First-principles data

According to transition-state theory on r2SCAN+rVV10 (no better than guessing on published processes), the initial uptake of dicarbonyl(cyclopentadienyl)(ethyl)ruthenium with no inhibitor on clean Ru(0001) vs. amorphous Ta$_2$O$_5$ with 4.7 OH/nm² (precursor at 10 Pa) (remark: this method missed its lab check on sticking probabilities; first steps on ideal surfaces, not a film's selectivity; one patch of a glass that a learned potential made; the slab has a lower form; this approach missed its lab check on selectivity; uptake on Ru(0001) may be too high) has an orders of magnitude by which uptake on Ru(0001) is faster than on Ta$_2$O$_5$ at 150 °C of 5.5, an orders of magnitude by which uptake on Ru(0001) is faster than on Ta$_2$O$_5$ at 250 °C of 5.6 and an orders of magnitude by which uptake on Ru(0001) is faster than on Ta$_2$O$_5$ at 350 °C of 5.6.